First-principles data

compound; space group; theory; volume per atom [Å³ per atom]
intermetallic Ti₄TaW₃Al₂; P4mm, no. 99; GGA-PBEsol; 15.9